First-principles data

MgPb4S2Se3 (R3m), (11-20) surface, 4.2 Å film | PET-OMat-S (machine-learned potential) (remark: doubtful: the cells may differ in a second way, such as a distortion that only some of them made, so their differences needn't come from the stated change) | surface energy γ: 0.2 J/m2
trigonal Ir2In3 (P-3m1, no. 164) | DFT (r2SCAN) | N(E) within ~0.2 eV of EF: 0.575 states/eV per atom
B2 VRu, strontium dopant on a vanadium site (Sr(V)), 1 in 16 | r2SCAN+SOC | N(E) within ~0.4 eV of EF: 1.286 states/eV per atom
NbS2, Se substituting for S in a sheet, 1 in 24 | GFN1-xTB (tight binding) | N(E) within ~0.4 eV of EF: 0.675 states/eV per atom